Computed values

| formula | symmetry | system | theory | remark | result |
|---|---|---|---|---|---|
| ReOF2 | - | manganese on the rhenium site (Mn_{Re}) in a sheet, 1-in-8 replacement | r²SCAN+rVV10 | - | computed energy gap between occupied and unoccupied states 0.073 eV |
| Ti3Pd3Ge2Si | P-62m, no. 189 | - | PET-OMat-S (machine-learned potential) | - | single-crystal elastic constant C44 83.08 GPa; ν (Hill average) 0.311; longitudinal acoustic velocity (polycrystalline average) 5.633 km/s; isotropic aggregate V_S 2.948 km/s; elastic-constant Debye temperature T_D 393.7 K |
| Ti3Mn8Al | P3m1, no. 156 | hafnium on the titanium site (Hf_{Ti}) (next to 3 Al, 12 Mn and 1 Ti), 1-in-9 replacement | LDA | doubtful: it includes the strain energy of another functional's geometry | substitution energy E_sub 0.2 eV |
| AlCl3 | R-3, no. 148 | sheet, 4L | HSE06+D3 | - | ionization energy 8.9 eV |
| SrCaAg(110) surface | C2/m, no. 12 | 4.0 Å thick film | GGA-PBEsol | - | ⟨d_NN⟩ 3.046 Å; z_max − z_min of the slab's atomic positions 3.175 Å; shortest interatomic distance 2.861 Å |
| ordered CsNa0.5Li1.5As | Pm, no. 6 | strontium on the sodium site (Sr_{Na}), 1-in-4 replacement | vdW-DF-cx | doubtful | net spin magnetic moment per cell 0.000 μB; highest spin magnetic moment among all atomic sites 0.000 μB |
| K3ReH6(110) surface | Fm-3m, no. 225 | 9.0 Å thick film | LDA | doubtful: it includes the strain energy of another functional's geometry | surface energy per unit area 0.3 J/m² |
| VW2B2 | P4/mbm | Ti substituting for V, 1 in 6 | r²SCAN | - | substitution energy E_sub -0.1 eV |
| BaFeP(100) surface | P4/nmm, no. 129 | 9.5 Å thick film | HSE | doubtful: it includes the strain energy of another functional's geometry | surface energy per unit area 1.1 J/m² |
| CdBr2 | P6_3mc, no. 186 | sheet, 2L | HSE06+D3 | - | ⟨d_NN⟩ 2.793 Å; z_max − z_min of the atomic positions 9.612 Å; average spacing between adjacent layers 6.495 Å |
| BaGeAs2O8 | C2/m, no. 12 | - | GW (G₀W₀@r²SCAN) | - | computed maximum gap around the Fermi energy 6.015 eV; computed energy gap between occupied and unoccupied states 6.015 eV |
| BeY3CrS7 | P6_3, no. 173 | neutral sulfur interstitial (S_{i}), 24-atom host supercell, chemical potentials taken from the elemental phases | r²SCAN | not the ground state | E_f 1.5 eV |
| Nb3Mo13 | Pm-3m, no. 221 | neutral niobium vacancy defect (Vac_{Nb}), 32-site supercell | r²SCAN | - | mean radial displacement of the defect's first coordination shell (positive outward) -0.041 Å; max. displacement of host atoms 0.041 Å |
| YCu6Ge2 | P4/mmm, no. 123 | neutral copper vacancy defect (Vac_{Cu}) (14-fold site), 36-site supercell | GGA-PBEsol | - | density of states N(E) averaged over approximately E_F ± 0.4 eV 0.341 states/eV per atom |
| BaPbAl4S8 | P422, no. 89 | - | LDA | doubtful: it includes the strain energy of another functional's geometry | alloy formation enthalpy from the P4/nbm parent compounds BaAl2S4 and PbAl2S4 4.645 meV atom⁻¹ |
| BaGa2Se4 | Cccm, no. 66 | iodine on the selenium site (I_{Se}) (site 1 of 2), 1-in-16 replacement | HSE | doubtful: it includes the strain energy of another functional's geometry | substitution energy E_sub 1.9 eV |